First-principles data

| crystal | symmetry | case | experiment | theory | remark | result |
|---|---|---|---|---|---|---|
| Y4CuIn | P21/m | - | - | r²SCAN | - | volume 27.0 Å³ per atom |
| BaPdCuGa | R3m | - | - | r²SCAN | - | density of states within about 0.2 eV of the Fermi level 0.584 states/eV per atom; mean Fermi velocity 5.277 10⁵ m/s |
| Pd2AgSn | P4/mmm | Au-for-Pd substitution (AuPd) (next to 8 Pd and 4 Sn), 1 in 16 | - | r²SCAN | - | lattice constant a 3.998 Å; lattice constant c 8.505 Å; mean distance from the doped site to its 12 nearest neighbours 2.868 Å; change in volume per atom 0.646 % |
| Ta2Sn3SSe9 | P1 | neutral Se vacancy (VSe) (site 5 of 9), 30-atom cell, from the pure elements | - | r²SCAN+D3(BJ) | - | formation energy 1.67 eV |
| Zr2Ru3In | P4/mmm | Ni substituting for Ru (next to 6 Ru and 8 Zr), 1 in 12 | - | r²SCAN | - | lattice constant a 3.258 Å; lattice constant c 9.596 Å; mean distance from the doped site to its 14 nearest neighbours 3.002 Å; change in volume per atom -0.251 % |
| CoPt3Cu3 | R3m | - | - | MACE-MPA-0 (machine-learned potential) | - | volume 13.7 Å³ per atom |
| TaSn3S8 | P2/m | Se substituting for S (site 1 of 4), 1 in 16 | - | optB88-vdW | doubtful: it includes the strain energy of another functional's geometry | substitution energy 0.30 eV |
| MgRh2Pt | P4/mmm | Pb-for-Mg substitution (PbMg), 1 in 8 | - | mBEEF | - | density of states within about 0.4 eV of the Fermi level 0.771 states/eV per atom |
| Sc2SbSe | Pnma | - | - | r²SCAN | - | lattice constant a 6.839 Å; lattice constant b 4.029 Å; lattice constant c 13.59 Å |
| CsSnTe2S | P-1 | Cl substituting for S, 1 in 6 | - | PBEsol+D3 | - | calculated gap between filled and empty levels 0.000 eV |
| Sr2Pd4P3 | I-4m2 | (100) surface, 4.2 Å film | - | PET-OMat-S (machine-learned potential) | - | surface energy 0.94 J/m² |
| Ti2Te | C2/m | (001) face, 9.4 Å film | - | vdW-DF-C09 | doubtful: it includes the strain energy of another functional's geometry | surface energy 0.74 J/m² |
| PtPd3Ni4 | I4/mmm | (100) face, 5.7 Å film | - | EAM (force field) | - | surface energy 1.83 J/m² |
| ZrTaRu | I4mm | (100) surface, 11.1 Å film | - | r²SCAN | - | mean distance to the nearest neighbour 2.665 Å; distance between the film's outermost nuclei 9.771 Å; shortest distance between two atoms 2.496 Å |
| TaPt8 | I4/mmm | (110) face, 17.7 Å film | - | PBEsol | - | calculated band gap 0.00 eV |
| Sr2Ni3 | Cmce | (110) face, 6.7 Å film | - | r²SCAN | - | work function 2.76 eV |
| HfPd | Cmcm | Ag-for-Pd substitution (AgPd), 1 in 12 | - | r²SCAN | - | substitution energy 1.73 eV |
| Ti2VN3 | P21/m | (010) surface, 4.4 Å film | - | r²SCAN | - | density of states within about 0.2 eV of the Fermi level 0.645 states/eV per atom |
| InAs | P42/mnm | - | InAs (F-43m): formation enthalpy = -58.6 kJ/mol, or -0.304 eV/atom (298 K) | r²SCAN+D3(BJ) | doubtful: it includes the strain energy of another functional's geometry | formation energy -0.30 eV per atom |
| Ni2HfSi | Pmma | (001) face, 6.0 Å film | - | vdW-DF-cx | - | calculated band gap 0.00 eV |
| Sr2Au3Ag | Cm | (010) face, 7.1 Å film | - | r²SCAN | - | mean distance to the nearest neighbour 2.911 Å; distance between the film's outermost nuclei 4.937 Å; shortest distance between two atoms 2.730 Å |
| NbWMo2Si8 | I4/mmm | neutral Si vacancy (VSi) (next to 1 Mo, 2 Nb, 5 Si and 2 W), 24-atom cell, from the pure elements | - | PET-MAD-S 1.6 (machine-learned potential) | - | formation energy 2.34 eV |
| FrCdP | P4/nmm | - | - | HSE06 | - | lattice constant a 4.552 Å; mean distance to the nearest neighbour 3.024 Å; shortest distance between two atoms 2.734 Å |
| AgIn3Sb2Te2 | P-4m2 | - | - | HSE06 | - | calculated widest gap near the Fermi level 0.421 eV; calculated gap between filled and empty levels 0.421 eV |